bare Pt(111) surface, C atom (in C9H15Pt; bonded to H, 2 C and Pt; one of 2 alike) of the adsorbed product of the step Pt(MeCp)Me3 → C9H15Pt* + H* (Pt(MeCp)Me3 dissociates at a C-H bond of the ring's methyl), θ = 0.94 nm⁻² / r2SCAN ΔSCF on r2SCAN+rVV10 geometries (remark: not checked against measurements; the program warned about the relaxation's electronic state; the product may have lower forms) / core-level C 1s binding-energy shift (relative to C bonded to H, 2 C and Pt in gaseous Pt(MeCp)Me3, which has several such atoms, after adding the adsorbate-free surface's work function): 0.20 eV / initial-state part of the C 1s shift (relative to C bonded to H, 2 C and Pt in gaseous Pt(MeCp)Me3, which has several such atoms, after adding the adsorbate-free surface's work function): 2.50 eV / final-state (screening) part of the C 1s shift (relative to C bonded to H, 2 C and Pt in gaseous Pt(MeCp)Me3, which has several such atoms, after adding the adsorbate-free surface's work function): -2.30 eV
fluorinated (-111) face of monoclinic-phase HfO2 carrying 18.3 fluorine atoms per square nanometer, C atom (bonded to 3 H and Si; one of 3 alike) of intact adsorbed SiHMe3, θ = 0.76 nm⁻² / PBEsol ΔSCF on r2SCAN+rVV10 geometries (remark: not checked against measurements; the surface is metastable, as it has a lower form; a bond of the surface opens) / core-level C 1s binding-energy shift (relative to C bonded to 3 H and Si in gaseous SiHMe3): -0.16 eV
NH2/NH3-terminated GaN(0001) (3:1, one adsorbate on each top Ga atom), C atom (in C5HF6O2, which has no bond to the surface; bonded to O and 2 C; one of 2 alike) of reacted hexafluoroacetylacetone (enol) (split into C5HF6O2 (with no bond to the surface) and H (on N)), θ = 0.95 nm⁻² / HSE06 ΔSCF on r2SCAN+rVV10 geometries (remark: not checked against measurements; the slab has an unscreened polarization field; other products may be lower) / core-level C 1s binding-energy shift (relative to C bonded to O and 2 C in gaseous Hhfac, a mean over 2 such atoms): -3.33 eV
4H-silicon carbide (space group P63mc), Co_i center, 4H polytype, charge -1, atom: C with 4 Si at 1.87 to 1.89 Å, 4.8 Å from the defect / HSE06 ΔSCF on r2SCAN geometries (remark: such values missed their lab check) / carbon 1s core-electron binding energy minus its value at the same site in the defect-free lattice: -0.38 eV / C 1s binding energy minus its site-averaged value in the defect-free lattice: -0.35 eV